Simulation summary

1. Ga4Al3As7 (space group P1, No. 1): rev-vdW-DF2 (remark: doubtful: it includes the strain energy of another functional's geometry) energy per atom referenced to the C2-ordered phase with 62% unlike pairs -0.320 meV/atom